DFT-r2SCAN run on Ba₂CaUO₆ (No. 14) finished: volume = 16.4 Å³/atom
r²SCAN+rVV10 run on K₆MgO₄ (No. 186) finished: volume = 18.1 Å³/atom
r²SCAN+rVV10 run on Ga₂SeO₆ (No. 136) finished: volume = 9.6 Å³/atom
DFT-r2SCAN run on La₄GeSe₃ (No. 139) finished: volume = 29.2 Å³/atom
DFT-r2SCAN run on CaIn₂O₄ (No. 227) finished: volume = 14.3 Å³/atom
r²SCAN+rVV10 run on Zn₂GaO₂N (No. 36) finished: volume = 11.6 Å³/atom
rev-vdW-DF2 run on Ne₆₃Cl (No. 225) finished: volume = 22.5 Å³/atom
DFT-r2SCAN run on MnNiP₂ (No. 26) finished: volume = 12.1 Å³/atom
r²SCAN+rVV10 run on ScTiNi₂Sn₂ (No. 160) finished: volume = 18.0 Å³/atom
DFT-r2SCAN run on ordered Mg₀.₅Zn₀.₅O (No. 26) finished: volume = 11.8 Å³/atom
DFT-r2SCAN run on Y₂MnFeO₆ (No. 14) finished: volume = 11.2 Å³/atom
DFT-r2SCAN run on CdBeS₂ (No. 122) finished: volume = 19.1 Å³/atom
DFT-r2SCAN run on Bi₄In₄O₁₅(OH) (No. 6), nonmagnetic calculation finished: volume = 13.1 Å³/atom
HSEsol run on PbMg8Cd7Se8S8 (Cm) finished: volume = 25.6 Å³/atom
DFT-r2SCAN run on ordered W₀.₂₅Mo₀.₇₅ (No. 225) finished: volume = 15.7 Å³/atom
DFT-r2SCAN run on Rb₂Ba₆Sb₅HO (No. 140) finished: volume = 37.2 Å³/atom
r²SCAN+rVV10 run on Rh₂AgZn₃ (No. 123) finished: volume = 13.8 Å³/atom
r²SCAN+rVV10 run on Cu₁₅Mg₈Ge₈TaTe₃₂ (No. 82) finished: volume = 28.4 Å³/atom
DFT-r2SCAN run on K3GaS3 (P21/c) finished: volume = 28.8 Å³/atom
r²SCAN+U run on Fe₁₅O₁₆ (No. 1) finished: volume = 10.7 Å³/atom
DFT-r2SCAN run on Hf₃Mo₂Ge₃ (No. 193) finished: volume = 17.3 Å³/atom
optB86b-vdW run on PaNBr (No. 166) finished: volume = 22.0 Å³/atom
DFT-HSE06 run on Pr₃Re₂O₉ (No. 2) finished: volume = 13.6 Å³/atom
DFT-r2SCAN run on Sc₃Ir₂Cu (No. 164) finished: volume = 16.7 Å³/atom